Computed values

r²SCAN gives bcc W(100) capped with a thin melt-quenched TaN layer (layer of 44 atoms per nm², mean of 2 samples, 161 Å² surface cell) (remark: a learned potential made the layer; the bare face reconstructs in this cell) a mean W–N bond distance across the interface between added atoms and substrate of 2.21 Å and a mean W–Ta bond distance across the interface between added atoms and substrate of 3.06 Å.